With LAK ΔSCF on r2SCAN geometries, we obtain for an O atom (neighbours Ga at 1.82 Å (which has 4 O), Ga at 1.92 Å (5 O), Ga at 2.02 Å (5 O)) in amorphous In-Ga-O with In:Ga = 1:5 (melt-quench model no. 8, without defects) (remark: not checked against measurements; a learned potential made the glass) a core-level O 1s binding-energy shift (relative to its element's mean in the defect-free film) of -0.43 eV.
With r2SCAN ΔSCF, we obtain for a fluorine substitutional on oxygen complexed with a lanthanum substitutional on zirconium in monoclinic ZrO$_2$ (charge 0, on the O site with 3 Zr at 2.05 to 2.16 Å, atom: O with 2 Zr at 1.99 to 2.11 Å and 1 La at 2.25 Å, 2.3 Å from the defect) (remark: such values missed their lab check) a core-level O 1s binding-energy shift (relative to the same site in the perfect crystal) of -0.31 eV, a core-level O 1s binding-energy shift (relative to the mean over O's sites in the perfect crystal) of -0.53 eV, an initial-state part of the O 1s shift (relative to the same site in the perfect crystal) of -0.34 eV and a final-state (screening) part of the O 1s shift (relative to the same site in the perfect crystal) of 0.03 eV.
Calculations on vanadium (V, which isn't a vacancy) on La's site in hexagonal La2O3 (P-3m1) (charge +2, atom: O with 1 V at 1.74 Å and 3 La at 2.48 Å, 1.7 Å from the defect) with PBEsol ΔSCF on r2SCAN geometries (remark: such values missed their lab check) yield a core-level O 1s binding-energy shift (relative to the same site in the perfect crystal) of 2.01 eV and a core-level O 1s binding-energy shift (relative to the mean over O's sites in the perfect crystal) of 2.14 eV.
With PBEsol ΔSCF on HSE06 geometries, we obtain for an O atom (bonded to 1 H at 0.97 Å and 2 Hf at 2.03 to 2.18 Å; bonded to the added H; 0.1 Å into the monoclinic HfO2 from the interface) at an O vacancy with added 2 H (charge +4; 0.5 Å into the amorphous SiO2 from the interface) in a stack of m-phase HfO$_2$(001) on an amorphous SiO$_2$ layer (remark: atoms' shifts narrowly missed their lab check; one small model of the interface; atoms move off their sites; the passivant doesn't stay bonded at the defect) a core-level O 1s binding-energy shift (relative to the mean line inside the monoclinic HfO2 without the defect) of 2.68 eV, an initial-state part of the O 1s shift (relative to the mean line inside the monoclinic HfO2 without the defect) of 1.79 eV and a final-state (screening) part of the O 1s shift (relative to the mean line inside the monoclinic HfO2 without the defect) of 0.89 eV.
With PBEsol ΔSCF on r2SCAN geometries, we obtain for Ca on Hf's site next to interstitial Cu in monoclinic HfO2 (P21/c) (charge +1, atom: O with 1 Cu at 1.82 Å, 2 Hf at 2.11 to 2.19 Å and 1 Ca at 2.32 Å, 1.8 Å from the defect) (remark: such values missed their lab check; less sure, as charge may have moved towards the hole) a core-level O 1s binding-energy shift (relative to the same site in the perfect crystal) of 0.62 eV and a core-level O 1s binding-energy shift (relative to the mean over O's sites in the perfect crystal) of 0.38 eV.
With LAK ΔSCF on r2SCAN geometries, we obtain for an O atom (of a hydroxyl; neighbours Ga at 1.83 Å (which has 4 O), Zn at 1.95 Å (4 O); H at 0.996 Å; 1.0 Å from the defect) at interstitial H (charge -1; as a hydroxyl; nearest metals Ga at 2.4 Å, Zn at 2.5 Å, Zn at 2.5 Å, Ga at 2.8 Å and Ga at 3.0 Å) in amorphous Ga-Zn-O with Ga:Zn = 1:1 (remark: a learned potential made the glass; metals trap two of the electrons; without the cell's charged background, about 0.2 eV higher per unit of positive charge) a core-level O 1s binding-energy shift (relative to its element's mean in the defect-free film) of 1.07 eV.